MgTi<sub>10</sub>H<sub>8</sub> (magnesium titanium hydride) in No. 139 by DFT-PBE → formation energy per atom -0.3 eV atom⁻¹
Hg<sub>5</sub>Al<sub>2</sub>Br<sub>8</sub> (mercury aluminum bromide) in No. 2 by r²SCAN+D4 → formation energy per atom -0.8 eV atom⁻¹
K<sub>2</sub>Cd(N<sub>3</sub>)<sub>4</sub> in No. 5 by DFT-r2SCAN → formation energy per atom 0.1 eV atom⁻¹
KMnCrTe<sub>2</sub> (potassium manganese chromium telluride) in No. 66 by DFT-r2SCAN → formation energy per atom -0.7 eV atom⁻¹
Gd3Nb2N6 in I4/mmm by DFT-r2SCAN → formation energy per atom -1.5 eV atom⁻¹
Mn11O16 in P2 by r²SCAN+U → formation energy per atom -2.0 eV atom⁻¹
Nb<sub>2</sub>CS MAX phase in No. 194 by DFT-PBE → formation energy per atom -0.8 eV atom⁻¹
Cs<sub>2</sub>NaLaSb<sub>2</sub> (cesium sodium lanthanum antimonide) in No. 72 by DFT-r2SCAN → formation energy per atom -0.9 eV atom⁻¹
La<sub>4</sub>Si<sub>2</sub>Bi in No. 9 by DFT-r2SCAN → formation energy per atom -0.9 eV atom⁻¹
GdScTa2B6 in Pmc21 by DFT-r2SCAN → formation energy per atom -0.7 eV atom⁻¹
ZrIr2Cu in Pmmn by DFT-r2SCAN → formation energy per atom -0.5 eV atom⁻¹
CsClO<sub>4</sub> (cesium perchlorate) in No. 125 by DFT-r2SCAN → formation energy per atom -0.7 eV atom⁻¹ [observed: CsClO4 (Pnma): formation enthalpy = -443.1 kJ/mol, or -0.7654 eV/atom (298 K)]
CaFeF6 in P21/c by r²SCAN+U → formation energy per atom -2.9 eV atom⁻¹
Na<sub>3</sub>BN<sub>2</sub> in No. 14 by DFT-r2SCAN → formation energy per atom -0.6 eV atom⁻¹
Ba<sub>2</sub>MgBiSb (barium magnesium bismuth antimonide) in No. 26 by DFT-HSE06 → formation energy per atom -1.0 eV atom⁻¹
Ga<sub>2</sub>(BO<sub>3</sub>)F<sub>3</sub> in No. 150 by DFT-r2SCAN → formation energy per atom -2.6 eV atom⁻¹
LiGa<sub>2</sub>BrCl<sub>6</sub> in No. 43 by r²SCAN+rVV10 → formation energy per atom -1.4 eV atom⁻¹
ZrNiP2 in P4/nmm by DFT-r2SCAN → formation energy per atom -1.0 eV atom⁻¹
SrMnTc<sub>2</sub>O<sub>6</sub> (strontium manganese technetium oxide) in No. 137 by r²SCAN+U → formation energy per atom -2.2 eV atom⁻¹
Sb<sub>2</sub>Te<sub>3</sub> (antimony telluride) in No. 12 by r²SCAN+rVV10 → formation energy per atom -0.1 eV atom⁻¹ [observed: Sb2Te3 (rhombohedral, R-3m): formation enthalpy = -56.5 kJ/mol (298 K)]
RaBa2Sb2 in P-3m1 by DFT-r2SCAN → formation energy per atom -1.2 eV atom⁻¹
C<sub>3</sub>H<sub>2</sub>N<sub>2</sub>S in No. 1 by r²SCAN+D4 → formation energy per atom 0.2 eV atom⁻¹
Cs<sub>2</sub>MgTi<sub>5</sub>O<sub>12</sub> (cesium magnesium titanium oxide) in No. 5 by r²SCAN+rVV10 → formation energy per atom -3.2 eV atom⁻¹
ScNbBe<sub>2</sub>Si<sub>2</sub> (scandium niobium beryllium silicide) in No. 187, treated as non-magnetic by DFT-r2SCAN → formation energy per atom -0.6 eV atom⁻¹